Within DFT-PBEsol, Ta2Nb2CN (space group P3m1, trigonal) is found to have a lowest optical phonon at the zone centre (negative if imaginary) of 73.70 cm⁻¹, a resistivity from phonons at 300 K (in the basal plane) of 20.73 μΩ cm, a resistivity from phonons at 300 K (along c) of 16.57 μΩ cm, an electron-phonon coupling constant λ of 0.437 and an electrons' mean free path at 300 K of 6.715 nm. Within DFT (r2SCAN), TiIr2In (space group Fm-3m, cubic) is found to have a lowest optical phonon at the zone centre (negative if imaginary) of 81.62 cm⁻¹. HfTa2Mo (space group P4/mmm) (on the lattice of TiTa2Mo) was studied in hybrid DFT (HSE06), where its density of states within about 0.2 eV of the Fermi level equals 0.914 states/eV per atom and its mean Fermi velocity equals 5.378 10⁵ m/s. Zr2Ir2BiSb (space group P-4m2, tetragonal) was studied in DFT-PBEsol, where its bulk modulus equals 156 GPa.